ScTa$_{2}$O$_{6}$ (P321) by r²SCAN => net transport spin polarization along the majority-spin direction 77 %, smallest unscreened plasma frequency for any polarisation direction 0.95 eV, largest principal value of the plasma frequency tensor 1.51 eV, bulk resistivity times mean free path, ρ$_{0λ}$ 57.3 10⁻¹⁶ Ω m², ρλ figure of merit along the optimum axis 31.1 10⁻¹⁶ Ω m², ρλ along the worst axis 98.9 10⁻¹⁶ Ω m²
TiTe3 (P21/m) by r2SCAN+rVV10 => net transport spin polarization along the majority-spin direction 0.00 %, root-mean-square band velocity at E$_{F}$ 6.50 10⁵ m/s, smallest unscreened plasma frequency for any polarisation direction 0.80 eV, bulk resistivity times mean free path, ρ$_{0λ}$ 27.5 10⁻¹⁶ Ω m², ρλ figure of merit along the optimum axis 13.2 10⁻¹⁶ Ω m², ρλ along the worst axis 298.7 10⁻¹⁶ Ω m²
Sc$_{3}$Ge (P4$_{2}$/n) by r²SCAN => net transport spin polarization along the majority-spin direction -13 %, smallest unscreened plasma frequency for any polarisation direction 1.01 eV, largest principal value of the plasma frequency tensor 1.73 eV, bulk resistivity times mean free path, ρ$_{0λ}$ 41.0 10⁻¹⁶ Ω m², ρλ figure of merit along the optimum axis 24.6 10⁻¹⁶ Ω m², ρλ along the worst axis 61.4 10⁻¹⁶ Ω m²
Pb$_{4}$As$_{3}$ (R$\bar{3}$m) by r²SCAN => net transport spin polarization along the majority-spin direction 0.00 %, smallest unscreened plasma frequency for any polarisation direction 3.41 eV, largest principal value of the plasma frequency tensor 4.59 eV, bulk resistivity times mean free path, ρ$_{0λ}$ 22.0 10⁻¹⁶ Ω m², ρλ figure of merit along the optimum axis 19.5 10⁻¹⁶ Ω m², ρλ along the worst axis 29.6 10⁻¹⁶ Ω m²
Mg$_{4}$In$_{2}$N (I4$_{1}$/amd) by r²SCAN => net transport spin polarization along the majority-spin direction 0.00 %, smallest unscreened plasma frequency for any polarisation direction 1.67 eV, largest principal value of the plasma frequency tensor 4.45 eV, bulk resistivity times mean free path, ρ$_{0λ}$ 31.8 10⁻¹⁶ Ω m², ρλ figure of merit along the optimum axis 23.0 10⁻¹⁶ Ω m², ρλ along the worst axis 138.9 10⁻¹⁶ Ω m²
Ca4GaSn3 (Pmm2) by r2SCAN+rVV10 => net transport spin polarization along the majority-spin direction 0.00 %, root-mean-square band velocity at E$_{F}$ 5.12 10⁵ m/s, smallest unscreened plasma frequency for any polarisation direction 1.05 eV, bulk resistivity times mean free path, ρ$_{0λ}$ 46.9 10⁻¹⁶ Ω m², ρλ figure of merit along the optimum axis 24.2 10⁻¹⁶ Ω m², ρλ along the worst axis 176.1 10⁻¹⁶ Ω m²
Cu$_{3}$In (P6$_{3}$/mmc) by r²SCAN => net transport spin polarization along the majority-spin direction 0.00 %, smallest unscreened plasma frequency for any polarisation direction 7.96 eV, largest principal value of the plasma frequency tensor 8.36 eV, bulk resistivity times mean free path, ρ$_{0λ}$ 8.3 10⁻¹⁶ Ω m², ρλ figure of merit along the optimum axis 7.7 10⁻¹⁶ Ω m², ρλ along the worst axis 8.7 10⁻¹⁶ Ω m²
HfTa$_{2}$Te$_{6}$ (C2/m) by r2SCAN+rVV10 => net transport spin polarization along the majority-spin direction 0.00 %, root-mean-square band velocity at E$_{F}$ 3.39 10⁵ m/s, smallest unscreened plasma frequency for any polarisation direction 0.78 eV, bulk resistivity times mean free path, ρ$_{0λ}$ 45.4 10⁻¹⁶ Ω m², ρλ figure of merit along the optimum axis 24.5 10⁻¹⁶ Ω m², ρλ along the worst axis 204.4 10⁻¹⁶ Ω m²
InSnO$_{2}$ (R$\bar{3}$m) by r²SCAN => net transport spin polarization along the majority-spin direction 0.00 %, smallest unscreened plasma frequency for any polarisation direction 1.73 eV, largest principal value of the plasma frequency tensor 6.99 eV, bulk resistivity times mean free path, ρ$_{0λ}$ 19.5 10⁻¹⁶ Ω m², ρλ figure of merit along the optimum axis 13.5 10⁻¹⁶ Ω m², ρλ along the worst axis 166.3 10⁻¹⁶ Ω m²
Fe2P-type Pt$_{2}$Ge by r²SCAN => net transport spin polarization along the majority-spin direction 0.00 %, smallest unscreened plasma frequency for any polarisation direction 3.77 eV, largest principal value of the plasma frequency tensor 5.11 eV, bulk resistivity times mean free path, ρ$_{0λ}$ 20.9 10⁻¹⁶ Ω m², ρλ figure of merit along the optimum axis 14.6 10⁻¹⁶ Ω m², ρλ along the worst axis 26.5 10⁻¹⁶ Ω m²
PdAu4In2 (I4/mmm) by r²SCAN => net transport spin polarization along the majority-spin direction 0.00 %, smallest unscreened plasma frequency for any polarisation direction 4.37 eV, largest principal value of the plasma frequency tensor 7.59 eV, bulk resistivity times mean free path, ρ$_{0λ}$ 12.2 10⁻¹⁶ Ω m², ρλ figure of merit along the optimum axis 9.7 10⁻¹⁶ Ω m², ρλ along the worst axis 25.3 10⁻¹⁶ Ω m²
Sr$_{2}$Rh$_{3}$Ga (R$\bar{3}$m) by r²SCAN => net transport spin polarization along the majority-spin direction 0.00 %, smallest unscreened plasma frequency for any polarisation direction 3.68 eV, largest principal value of the plasma frequency tensor 4.04 eV, bulk resistivity times mean free path, ρ$_{0λ}$ 18.2 10⁻¹⁶ Ω m², ρλ figure of merit along the optimum axis 17.7 10⁻¹⁶ Ω m², ρλ along the worst axis 18.5 10⁻¹⁶ Ω m²